Within DFT-r2SCAN, Ho2CuB4O10 [P21/c] is found to have an effective valence band density of states (300 K) of 1.2e+21 per cm³, a separation of the two highest valence bands in the VBM spin channel of 0.00 eV and an E_VBM − E_VBM(opposite spin) of 0.34 eV.